DFT results

Crystal; Symmetry; Theory; Result
triclinic Fe₂Ti₃P₆O₂₄Te; P1; r2SCAN+U; "mean Bader charge (Fe) 1.57 e; mean Bader charge (Ti) 2.29 e; mean Bader charge (P) 3.90 e; mean Bader charge (O) -1.50 e; mean Bader charge (Te) 2.56 e"
trigonal BiRhTiO₆; P312; DFT (r2SCAN); "mean Bader charge (Bi) 2.40 e; mean Bader charge (Rh) 1.60 e; mean Bader charge (Ti) 2.34 e; mean Bader charge (O) -1.06 e"
monoclinic C₁₇H₁₄ClN₃O₄; C2/c; r2SCAN+rVV10; "mean Bader charge (C) 0.18 e; mean Bader charge (H) 0.13 e; mean Bader charge (O) -1.06 e; mean Bader charge (N) -1.32 e; mean Bader charge (Cl) 3.30 e"
rhombohedral V₃Fe₂Ga₂; R3̄m; DFT (r2SCAN); "mean Bader charge (V) 0.61 e; mean Bader charge (Fe) -0.53 e; mean Bader charge (Ga) -0.39 e"
orthorhombic Hf₃C₂; Fddd; DFT (r2SCAN); "mean Bader charge (Hf) 1.51 e; mean Bader charge (C) -2.27 e"
orthorhombic LaCu₅Si₃; Cmcm; DFT (r2SCAN); "mean Bader charge (La) 1.54 e; mean Bader charge (Cu) -0.18 e; mean Bader charge (Si) -0.21 e"
CrP; P63/mmc; DFT (r2SCAN); "mean Bader charge (Cr) 1.08 e; mean Bader charge (P) -1.08 e"
cubic SrPbF₆; Fm3̄m; DFT (r2SCAN); "mean Bader charge (Sr) 1.77 e; mean Bader charge (Pb) 2.56 e; mean Bader charge (F) -0.72 e"
LaTaRu2; P4/mmm; DFT (r2SCAN); "mean Bader charge (La) 1.07 e; mean Bader charge (Ta) 1.33 e; mean Bader charge (Ru) -1.20 e"
tetragonal Rh₄ZnAl₅; P4/mmm; DFT (r2SCAN); "mean Bader charge (Rh) -2.20 e; mean Bader charge (Zn) -0.89 e; mean Bader charge (Al) 1.94 e"
orthorhombic WRh₅Pt₆; Immm; DFT (r2SCAN); "mean Bader charge (W) 1.40 e; mean Bader charge (Rh) 0.09 e; mean Bader charge (Pt) -0.31 e"
hexagonal Sc₃RuIn₃Si₂; P6̄2m; DFT (r2SCAN); "mean Bader charge (Sc) 1.54 e; mean Bader charge (Ru) -1.43 e; mean Bader charge (In) -0.05 e; mean Bader charge (Si) -1.52 e"
orthorhombic TiV₆W₅; Immm; DFT (r2SCAN); "mean Bader charge (Ti) 1.10 e; mean Bader charge (V) 0.62 e; mean Bader charge (W) -0.97 e"
tetragonal CsK₂UF₈; I4/mmm; r2SCAN+U; "mean Bader charge (Cs) 0.94 e; mean Bader charge (K) 0.91 e; mean Bader charge (U) 3.19 e; mean Bader charge (F) -0.74 e"
CaY3Co8P8; P4/mmm; DFT (r2SCAN); "mean Bader charge (Ca) 1.37 e; mean Bader charge (Y) 1.73 e; mean Bader charge (Co) 0.00 e; mean Bader charge (P) -0.82 e"
Ni5RuPt4; P4/mmm; DFT (r2SCAN); "mean Bader charge (Ni) 0.34 e; mean Bader charge (Ru) -0.01 e; mean Bader charge (Pt) -0.42 e"
La8GaGe5; I-4; DFT (r2SCAN); "mean Bader charge (La) 1.36 e; mean Bader charge (Ga) -1.63 e; mean Bader charge (Ge) -1.85 e"
orthorhombic CsRbGa₂As₂O₇; Imm2; DFT (r2SCAN); "mean Bader charge (Cs) 0.89 e; mean Bader charge (Rb) 0.89 e; mean Bader charge (Ga) 1.94 e; mean Bader charge (As) 1.72 e; mean Bader charge (O) -1.30 e"
monoclinic C₁₆H₁₂BClN₂; P2₁; r2SCAN+rVV10; "mean Bader charge (C) 0.00 e; mean Bader charge (H) 0.11 e; mean Bader charge (B) 2.21 e; mean Bader charge (N) -1.58 e; mean Bader charge (Cl) -0.27 e"
tetragonal Y₅PdAl₄; P4/mmm; DFT (r2SCAN); "mean Bader charge (Y) 1.41 e; mean Bader charge (Pd) -1.75 e; mean Bader charge (Al) -1.33 e"
monoclinic La₃Ag₇Si₄; C2/m; DFT (r2SCAN); "mean Bader charge (La) 1.55 e; mean Bader charge (Ag) -0.36 e; mean Bader charge (Si) -0.54 e"
berlinite-type GaPO₄; -; DFT (r2SCAN); "mean Bader charge (Ga) 2.08 e; mean Bader charge (P) 3.91 e; mean Bader charge (O) -1.50 e"
monoclinic Rb₂LiBO₃; C2; DFT (r2SCAN); "mean Bader charge (Rb) 0.84 e; mean Bader charge (Li) 0.89 e; mean Bader charge (B) 2.37 e; mean Bader charge (O) -1.64 e"
triclinic IrNb₄Se₁₀; P1̄; r2SCAN+rVV10; "mean Bader charge (Ir) 0.15 e; mean Bader charge (Nb) 1.60 e; mean Bader charge (Se) -0.66 e"
orthorhombic CuAu₃Zn₂; Cmmm; DFT (r2SCAN); "mean Bader charge (Cu) 0.35 e; mean Bader charge (Au) -0.55 e; mean Bader charge (Zn) 0.64 e"
monoclinic NH₄(H₃PO₄)(H₂PO₄); P2₁/c; r2SCAN+rVV10; "mean Bader charge (N) -1.16 e; mean Bader charge (H) 0.60 e; mean Bader charge (P) 3.88 e; mean Bader charge (O) -1.50 e"
monoclinic Sc₂ZrNbN₄; P2/m; DFT (r2SCAN); "mean Bader charge (Sc) 1.80 e; mean Bader charge (Zr) 2.08 e; mean Bader charge (Nb) 1.88 e; mean Bader charge (N) -1.89 e"
Y2ScInS6; R3; DFT (r2SCAN); "mean Bader charge (Y) 2.07 e; mean Bader charge (Sc) 1.90 e; mean Bader charge (In) 1.47 e; mean Bader charge (S) -1.25 e"
NbVRh2; P4/mmm; DFT (r2SCAN); "mean Bader charge (Nb) 1.15 e; mean Bader charge (V) 1.00 e; mean Bader charge (Rh) -1.07 e"
NdCuSb2; P4/nmm; DFT (r2SCAN); "mean Bader charge (Nd) 1.53 e; mean Bader charge (Cu) -0.08 e; mean Bader charge (Sb) -0.72 e"
monoclinic C₈H₁₂Br₄CuN₆; P2₁/c; r2SCAN+rVV10; "mean Bader charge (Cu) 0.87 e; mean Bader charge (C) 0.70 e; mean Bader charge (N) -1.31 e; mean Bader charge (H) 0.32 e; mean Bader charge (Br) -0.60 e"
hexagonal La₃RuBi; P6₃/mmc; r2SCAN+rVV10; "mean Bader charge (La) 1.05 e; mean Bader charge (Ru) -1.47 e; mean Bader charge (Bi) -1.68 e"